Computed values

BaUTe6 (P21/c) by r2SCAN+rVV10 -> splitting between the top valence band and the next same-spin band 0.00 eV
Zr2Ni4GaAl (P-3m1) by DFT (r2SCAN) -> plasma energy ħω_p 4.44 eV, Fermi-surface rms average of v_F 3.98 ×10⁵ m/s, ρ_0λ product 10.7 ×10⁻¹⁶ Ω m², minimum plasma energy ħω_p 3.74 eV, largest principal plasma frequency 4.76 eV, best-axis ρλ 9.47 ×10⁻¹⁶ Ω m²
orthorhombic BaCu2Ge3O9·H2O (Cmcm, No. 63) by DFT (r2SCAN) -> m_e*[100] 1.8 m₀, m_e*[001] 8.9 m₀, electron effective mass m_e* along the b direction 15 m₀
TlIn2AlF6 (P-1) by DFT (r2SCAN) -> calculated bandgap 2.42 eV